DFT results

tetragonal Mn₄CoNiAl₂ [P4̄m2, no. 115] was studied in PBEsol (remark: doubtful), where its density equals 7.128 g/cm³, its mean distance to the nearest neighbour equals 2.450 Å, its mean distance from Co to its 8 nearest neighbours equals 2.449 Å and its mean distance from Ni to its 8 nearest neighbours equals 2.462 Å.

triclinic In₃Ga₃NP₄As [P1, no. 1] was studied in r2SCAN, where its density equals 4.958 g/cm³, its mean distance to the nearest neighbour equals 2.251 Å, its lattice constant a equals 6.743 Å, its lattice constant b equals 6.783 Å, its lattice constant c equals 7.534 Å and its mean distance from In to its nearest neighbour equals 2.209 Å.

Within r2SCAN, orthorhombic NaLi₂Lu₃Rh₃Sb₃ [Imm2, no. 44] is found to have a density of 9.541 g/cm³, a mean distance to the nearest neighbour of 2.821 Å, a lattice constant a of 4.660 Å, a lattice constant b of 13.97 Å, a lattice constant c of 6.605 Å and a mean distance from Li to its 8 nearest neighbours of 2.840 Å.

V2FePt5 [Cmmm] was studied in PBEsol (remark: doubtful), where its density equals 16.81 g/cm³, its mean distance to the nearest neighbour equals 2.671 Å, its lattice constant a equals 5.385 Å, its lattice constant b equals 7.697 Å, its lattice constant c equals 5.403 Å and its mean distance from Pt to its 12 nearest neighbours equals 2.707 Å.

cubic HfNb₃Rh₁₂ [Im3̄m, no. 229] was studied in r2SCAN, where its density equals 12.03 g/cm³, its mean distance to the nearest neighbour equals 2.725 Å, its lattice constant a equals 7.759 Å, its mean distance from Nb to its 12 nearest neighbours equals 2.736 Å and its mean distance from Hf to its 12 nearest neighbours equals 2.764 Å.

monoclinic Sc₆GeTe₂S₃ [C2, no. 5] was studied in r2SCAN, where its density equals 4.589 g/cm³, its mean distance to the nearest neighbour equals 2.639 Å, its lattice constant a equals 6.777 Å, its lattice constant b equals 11.69 Å, its lattice constant c equals 6.776 Å and its β of the conventional cell equals 110.7 °.

Pb7GaSn [P312] was studied in r2SCAN, where its density equals 10.20 g/cm³, its mean distance to the nearest neighbour equals 3.377 Å, its lattice constant a equals 6.050 Å, its lattice constant c equals 8.417 Å, its mean distance from Sn to its 12 nearest neighbours equals 3.439 Å and its mean distance from Ga to its 12 nearest neighbours equals 3.432 Å.

ZnCd3STe3 [R3m] was studied in HSE06, where its density equals 5.468 g/cm³, its mean distance to the nearest neighbour equals 2.583 Å, its lattice constant a equals 8.912 Å, its lattice constant c equals 10.83 Å, its mean distance from Cd to its 4 nearest neighbours equals 2.766 Å and its mean distance from Zn to its 4 nearest neighbours equals 2.607 Å.